Simulation summary

crystal	space group	system	functional	remark	bulk modulus K [GPa]
Pd₃Al	I4/mmm, #139	-	PET-OMAD-S (machine-learned potential)	-	177
SrCuPb	P6₃/mmc, #194	-	HSEsol	doubtful: it relaxed to a cell whose proportions differ from the given one's by over 8%	44
HgAl₂Te₄	P-42m, #111	-	PBEsol	-	34
Y₅NiTe₄	I4/m, #87	using the Y₅NiSe₄ cell parameters	PBEsol	-	127